Simulation summary

An O atom (bonded to 2 Ga and 1 Zn; 2.80 Å from the defect) at an O vacancy (charge 0; the missing O was bonded to 1 In and 3 Ga; nearest metals Ga at 1.8 Å, Ga at 2.3 Å, Ga at 2.3 Å, In at 2.4 Å and Ga at 3.6 Å) in amorphous InGaZnO4 was studied in HSE06 on r²SCAN geometries (remark: such values missed their lab check; a learned potential made the glass; it may ionize in a larger cell), where its quadrupole coupling C_Q of ¹⁷O equals 5.45 MHz.